compound	theory	remark	reaction threshold energy from thermochemistry at 0 K [eV]
gas-phase dissociative electron attachment e⁻ + Ir(allyl)(CO) → Ir(CO) + allyl⁻	PBE0-D3(BJ)//ωB97X-D3(BJ)	not checked against measurements	2.55
dipolar dissociation (DD) channel e⁻ + MnO(OH) → O⁻ + [Mn(OH)]⁺ + e⁻ (gas phase)	CCSD(T)//ωB97X-D3(BJ)	not checked against measurements	10.23